Calculations on Hf2SnS6 (space group No. 12) with DFT-LDA yield a computed band gap of 0.6 eV.
Calculations on a neutral Te vacancy in vulcanite CuTe (space group Pmmn) (32-atom cell) with DFT-LDA yield a density of states within about 0.4 eV of the Fermi level of 0.433 states/eV per atom.
Calculations on the (100) surface of InAl2SbAs2 (space group No. 44) (slab thickness = 8.4 Å) with HSE yield a computed smallest direct gap of 1.790 eV.
With GGA-PBE, we obtain for a neutral Mo vacancy (site 2 of 2) in MoN (space group P63/mmc) (32-atom cell, N-rich) (remark: doubtful) a formation energy of -0.9 eV.